Formula & Space group & Case & Theory & γ_surf [J m⁻²] \\
\hline
Ba2Ag & I4/mmm, No. 139 & (110) surface plane, slab thickness = 11.5 Å & MACE-MPA-0 (machine-learned potential) & 0.30 \\